DFT results

Crystal, Space group, Theory, Hf 5d projected DOS at the Fermi level (states/eV per Hf atom), Pt 5d projected DOS at the Fermi level (states/eV per Pt atom), Ga 4s projected DOS at the Fermi level (states/eV per Ga atom), Ga 4p projected DOS at the Fermi level (states/eV per Ga atom)
Hf3Pt12Ga, P4/mmm, r2SCAN meta-GGA, 0.052, 0.34, 0.015, 0.063